DFT results

formula	symmetry	case	theory	remark	result
TaPt	Pmma	neutral Ta vacancy (site 2 of 2), 24-atom cell, Ta-rich	GAM	doubtful: it includes the strain energy of another functional's geometry	formation enthalpy 2.89 eV
In3Al4P6As	No. 8	Pb dopant on an Al site (Pb_Al) (site 3 of 4), 1/12 substitution	LDA	doubtful: it includes the strain energy of another functional's geometry	substitution energy 2.19 eV